First-principles data

1. an O vacancy near the interface of amorphous ZrO2 on amorphous Al2O3, 2.0 Å into the amorphous ZrO2 from interface 1, at a site bonded to 3 Zr: HSE06 (remark: one site in one model; a metastable level; the glass itself may hold the carrier; the defect moves or rebonds away from this site; a nearby site is lower; a lower state of another sort isn't counted; not converged with the cell's size; a lower structure may be missing; this method missed its lab check) transition level above valence band of amorphous ZrO2 (+2/+1) 4.38 eV, transition level below conduction band of amorphous ZrO2 (+2/+1) 0.68 eV, transition level above valence band of amorphous Al2O3 (+2/+1) 4.42 eV, transition level below conduction band of amorphous Al2O3 (+2/+1) 1.01 eV